According to r2SCAN, CdMgSeS [P3m1] has a LTC in the direction of easiest heat flow at 300 K from the phonon Boltzmann equation at the r2SCAN level of 10.70 W m-1 K-1.

According to r2SCAN, Mg₂BaS₃ [C2/m] (temperature: 300, grain: 20) has a LTC in the direction of easiest heat flow at 300 K from the phonon Boltzmann equation at the r2SCAN level of 3.03 W m-1 K-1, an average lattice thermal conductivity κ_L at 300 K without isotope scattering (Boltzmann transport equation, r2SCAN) of 2.32 W m-1 K-1, a 4ph scattering rate Γ_4ph normalised by the total rate for heat-carrying modes at 300 K (BTE with r2SCAN force constants) of 8.4 %, a Λ at κ_cum/κ_L = 0.5 (r2SCAN phonon BTE, 300 K) of 17.7 nm, a r2SCAN phonon thermal conductivity in the a direction at 300 K from Boltzmann transport theory of 2.18 W m-1 K-1 and a component of the lattice thermal conductivity tensor along b at 300 K (DFT-r2SCAN, BTE) of 3.03 W m-1 K-1.

According to r2SCAN+rVV10, Mg₂TeS [R3m] has a LTC in the direction of easiest heat flow at 300 K from the phonon Boltzmann equation at the r2SCAN level of 12.80 W m-1 K-1.

According to r2SCAN, CaTiB₂O₆ [R-3] has a LTC in the direction of easiest heat flow at 300 K from the phonon Boltzmann equation at the r2SCAN level of 10.31 W m-1 K-1.

At the r2SCAN+rVV10 level, Zn₄RbP₃ [P4/mmm] shows a LTC in the direction of easiest heat flow at 300 K from the phonon Boltzmann equation at the r2SCAN level of 3.09 W m-1 K-1.

At the r2SCAN level, GaCsS₂-mC16 shows a LTC in the direction of easiest heat flow at 300 K from the phonon Boltzmann equation at the r2SCAN level of 3.55 W m-1 K-1 and a r2SCAN gain in phonon thermal conductivity at 300 K with all elements monoisotopic of 3.95 %.

According to r2SCAN, Mg4CdTe5 [I-4] (temperature: 300) has a LTC in the direction of easiest heat flow at 300 K from the phonon Boltzmann equation at the r2SCAN level of 6.63 W m-1 K-1, an average lattice thermal conductivity κ_L at 300 K without isotope scattering (Boltzmann transport equation, r2SCAN) of 6.63 W m-1 K-1, a 4ph scattering rate Γ_4ph normalised by the total rate for heat-carrying modes at 300 K (BTE with r2SCAN force constants) of 15.5 %, a Λ at κ_cum/κ_L = 0.5 (r2SCAN phonon BTE, 300 K) of 211.0 nm, a r2SCAN phonon thermal conductivity in the a direction at 300 K from Boltzmann transport theory of 6.63 W m-1 K-1 and a component of the lattice thermal conductivity tensor along b at 300 K (DFT-r2SCAN, BTE) of 6.63 W m-1 K-1.

According to r2SCAN, ZnAl2GeN4 [Pmn21] (temperature: 300) has a LTC in the direction of easiest heat flow at 300 K from the phonon Boltzmann equation at the r2SCAN level of 78.99 W m-1 K-1, an average lattice thermal conductivity κ_L at 300 K without isotope scattering (Boltzmann transport equation, r2SCAN) of 78.45 W m-1 K-1, a 4ph scattering rate Γ_4ph normalised by the total rate for heat-carrying modes at 300 K (BTE with r2SCAN force constants) of 3.0 %, a Λ at κ_cum/κ_L = 0.5 (r2SCAN phonon BTE, 300 K) of 620.2 nm, a r2SCAN phonon thermal conductivity in the a direction at 300 K from Boltzmann transport theory of 76.23 W m-1 K-1 and a component of the lattice thermal conductivity tensor along b at 300 K (DFT-r2SCAN, BTE) of 65.13 W m-1 K-1.

According to r2SCAN, AlYO₃ [Pnma] has a LTC in the direction of easiest heat flow at 300 K from the phonon Boltzmann equation at the r2SCAN level of 12.37 W m-1 K-1.

At the r2SCAN level, Sn₂Ba₃ [P4₃2₁2] shows a LTC in the direction of easiest heat flow at 300 K from the phonon Boltzmann equation at the r2SCAN level of 0.72 W m-1 K-1.

At the r2SCAN+rVV10 level, GaInAg₂S₄ [I-4] shows a LTC in the direction of easiest heat flow at 300 K from the phonon Boltzmann equation at the r2SCAN level of 0.72 W m-1 K-1.

According to r2SCAN, Zn₂AgBO₄ [I-42m] has a LTC in the direction of easiest heat flow at 300 K from the phonon Boltzmann equation at the r2SCAN level of 7.15 W m-1 K-1 and a κ_L/κ_L,bulk for a grain size of 50 nm (r2SCAN, 300 K) of 56.7 %.

At the r2SCAN+rVV10 level, SnHgK₂Se₄ [I-42m] shows a LTC in the direction of easiest heat flow at 300 K from the phonon Boltzmann equation at the r2SCAN level of 1.28 W m-1 K-1.

According to r2SCAN, AlCuTeS [I2₁2₁2₁] (temperature: 300) has a LTC in the direction of easiest heat flow at 300 K from the phonon Boltzmann equation at the r2SCAN level of 4.10 W m-1 K-1, an average lattice thermal conductivity κ_L at 300 K without isotope scattering (Boltzmann transport equation, r2SCAN) of 4.01 W m-1 K-1, a 4ph scattering rate Γ_4ph normalised by the total rate for heat-carrying modes at 300 K (BTE with r2SCAN force constants) of 14.9 %, a Λ at κ_cum/κ_L = 0.5 (r2SCAN phonon BTE, 300 K) of 104.3 nm, a r2SCAN phonon thermal conductivity in the a direction at 300 K from Boltzmann transport theory of 3.93 W m-1 K-1 and a component of the lattice thermal conductivity tensor along b at 300 K (DFT-r2SCAN, BTE) of 3.87 W m-1 K-1.

At the r2SCAN level, Al8BiP7 [F-43m] shows a LTC in the direction of easiest heat flow at 300 K from the phonon Boltzmann equation at the r2SCAN level of 33.14 W m-1 K-1.

At the r2SCAN level, ZnCu₂SiSeS₃ [Pc] (temperature: 300) shows a LTC in the direction of easiest heat flow at 300 K from the phonon Boltzmann equation at the r2SCAN level of 6.00 W m-1 K-1, an average lattice thermal conductivity κ_L at 300 K without isotope scattering (Boltzmann transport equation, r2SCAN) of 5.72 W m-1 K-1, a 4ph scattering rate Γ_4ph normalised by the total rate for heat-carrying modes at 300 K (BTE with r2SCAN force constants) of 12.2 %, a Λ at κ_cum/κ_L = 0.5 (r2SCAN phonon BTE, 300 K) of 169.7 nm, a r2SCAN phonon thermal conductivity in the a direction at 300 K from Boltzmann transport theory of 5.61 W m-1 K-1 and a component of the lattice thermal conductivity tensor along b at 300 K (DFT-r2SCAN, BTE) of 5.39 W m-1 K-1.

At the r2SCAN+rVV10 level, W₂HfO₈ [C2/c] shows a LTC in the direction of easiest heat flow at 300 K from the phonon Boltzmann equation at the r2SCAN level of 3.34 W m-1 K-1.

According to r2SCAN, Sc₂GeTe₄ [C2/m] (temperature: 300, grain: 50) has a LTC in the direction of easiest heat flow at 300 K from the phonon Boltzmann equation at the r2SCAN level of 1.28 W m-1 K-1, an average lattice thermal conductivity κ_L at 300 K without isotope scattering (Boltzmann transport equation, r2SCAN) of 0.96 W m-1 K-1, a 4ph scattering rate Γ_4ph normalised by the total rate for heat-carrying modes at 300 K (BTE with r2SCAN force constants) of 20.0 %, a Λ at κ_cum/κ_L = 0.5 (r2SCAN phonon BTE, 300 K) of 10.5 nm, a r2SCAN phonon thermal conductivity in the a direction at 300 K from Boltzmann transport theory of 0.68 W m-1 K-1 and a component of the lattice thermal conductivity tensor along b at 300 K (DFT-r2SCAN, BTE) of 1.28 W m-1 K-1.

According to r2SCAN+rVV10, Zn₂GeSiP₄ [I-4] has a LTC in the direction of easiest heat flow at 300 K from the phonon Boltzmann equation at the r2SCAN level of 33.35 W m-1 K-1.

According to r2SCAN, GaInAsP [R3m] has a LTC in the direction of easiest heat flow at 300 K from the phonon Boltzmann equation at the r2SCAN level of 21.77 W m-1 K-1 and a r2SCAN gain in phonon thermal conductivity at 300 K with all elements monoisotopic of 0.82 %.

At the r2SCAN+rVV10 level, ZnBa₃O₄ [R-3c] shows a LTC in the direction of easiest heat flow at 300 K from the phonon Boltzmann equation at the r2SCAN level of 2.25 W m-1 K-1.

At the r2SCAN level, MgHgTe2 [R3m] shows a LTC in the direction of easiest heat flow at 300 K from the phonon Boltzmann equation at the r2SCAN level of 2.01 W m-1 K-1.

At the r2SCAN level, Li2Mg2Ge5O13 [P-1] (temperature: 300) shows a LTC in the direction of easiest heat flow at 300 K from the phonon Boltzmann equation at the r2SCAN level of 1.48 W m-1 K-1, an average lattice thermal conductivity κ_L at 300 K without isotope scattering (Boltzmann transport equation, r2SCAN) of 1.23 W m-1 K-1, a 4ph scattering rate Γ_4ph normalised by the total rate for heat-carrying modes at 300 K (BTE with r2SCAN force constants) of 31.0 %, a Λ at κ_cum/κ_L = 0.5 (r2SCAN phonon BTE, 300 K) of 1.6 nm, a r2SCAN phonon thermal conductivity in the a direction at 300 K from Boltzmann transport theory of 1.37 W m-1 K-1 and a component of the lattice thermal conductivity tensor along b at 300 K (DFT-r2SCAN, BTE) of 0.93 W m-1 K-1.

At the r2SCAN level, CuGaTeS [Cc] shows a LTC in the direction of easiest heat flow at 300 K from the phonon Boltzmann equation at the r2SCAN level of 9.17 W m-1 K-1.